Simulation summary

Compound	Space group	Theory	Volume [Å3/atom]
Ti2TaS5	P-3m1	r2SCAN+rVV10	18.1